Calculated properties

In2GaP3 (space group Imm2), +4.5% shear strain between [010] and [001]; PBEsol; mean nearest-neighbour distance 2.418 Å; shortest P–neighbor distance in the first coordination shell 2.338 Å; maximum first-shell P–neighbour separation r$_{max}$ 2.565 Å
MnCoP (space group Pnma), -1.5% equibiaxial strain in (100), other strain components zero; PBEsol; mean nearest-neighbour distance 2.201 Å; shortest P–neighbor distance in the first coordination shell 2.128 Å; maximum first-shell P–neighbour separation r$_{max}$ 2.459 Å
Pb$_{2}$TiSnO$_{6}$ (space group Pmm2), +1.5% equibiaxial strain in (001), other strain components zero; PBEsol; mean nearest-neighbour distance 2.058 Å; shortest Pb–neighbor distance in the first coordination shell 2.496 Å; maximum first-shell Pb–neighbour separation r$_{max}$ 2.921 Å
Hf$_{2}$TiC$_{2}$O (space group I4/mmm), cell parameters taken from Hf$_{2}$TiN$_{2}$O; PBEsol; mean nearest-neighbour distance 2.151 Å; ⟨d⟩ from the C site to its 6 NNs 2.219 Å